{"compound": "C3NTi3V", "space_group": "R3m, rhombohedral", "system": "neutral Va_C (site 1 of 3), 32-atom cell", "method": "HSE", "density of states within about 0.4 eV of the Fermi level [states/eV per atom]": 0.262}
{"compound": "(001) C3Hf2Zr2 surface", "space_group": "P-1, triclinic", "system": "11.2 Å film", "method": "r²SCAN", "work function [eV]": 3.11}
{"compound": "InGa2As2Sb", "space_group": "I-4m2", "system": "(100) surface, 6.3 Å film", "method": "optPBE-vdW", "electron affinity [eV]": 4.71}
{"compound": "(110) FeB-type titanium monosilicide surface", "system": "7.9 Å film", "method": "r²SCAN", "mean distance to the nearest neighbour [Å]": 2.440, "distance between the film's outermost nuclei [Å]": 6.864, "shortest distance between two atoms [Å]": 2.350}
{"compound": "LaNRu2Si2", "space_group": "I4/mmm, tetragonal", "method": "r²SCAN", "density of states within about 0.4 eV of the Fermi level [states/eV per atom]": 0.319}
{"compound": "(100) Pb4Se2SnTe3 surface", "space_group": "I4mm, tetragonal", "system": "4.4 Å film", "method": "HSE", "calculated smallest direct gap [eV]": 1.821}
{"compound": "(10-10) CaCdCs2I6 surface", "space_group": "P-3m1, trigonal", "system": "14.3 Å film", "method": "r2SCAN+D4", "electron affinity [eV]": 2.78}
{"compound": "zinc carbodiimide (ZnCN2)", "space_group": "R-3m, rhombohedral", "method": "GGA-PBEsol", "remark": "doubtful", "hole mass (harmonic mean over directions) [m_e]": 0.836}